Calculated properties

According to RPBE//r2SCAN+rVV10, the reaction Sn-O-H* + Hf(NMe2)4 → Sn-O-Hf(NMe2)3* + HNMe2 (next cycle's ligand exchange; following O-H* + SnCl4 → O-SnCl3* + HCl and then O-SnCl3* + H2O → O-SnCl2(OH)* + HCl and then O-SnCl2(OH)* + H2O → O-SnCl(OH)2* + HCl and then O-SnCl(OH)2* + H2O → O-Sn(OH)3* + HCl; the grafted Sn is bonded to one O and one OH of the surface) on α-cristobalite SiO2(101) with 4.9 single silanols per nm² (1.63 nm² cell) (remark: r2SCAN+rVV10 missed its lab check on barriers; a lower path may exist; other bonds change too) has an activation energy with respect to the adsorbed reactant of 0.20 eV, a saddle-point energy relative to the separated reactants of -0.11 eV, an energy barrier of the reverse surface reaction, from adsorbed products of 0.85 eV and a ΔE‡_overall, largest rise from any state to a subsequent one, desorption step included of 0.48 eV.